Simulation summary

At the r2SCAN level, rubidium hydroxide (No. 11) ((010)-plane biaxial strain: +1.5%) shows a mean electron effective mass of 0.44 electron masses.